Computed values

compound & theory & electron barrier from the lower sheet into the upper [eV] \\
\hline
HgI2 on MoSSe & r2SCAN+rVV10 with HSE06 band edges & -0.226 \\
WTe2 on PtSeTe & r2SCAN+rVV10 with HSE06 band edges & 0.044 \\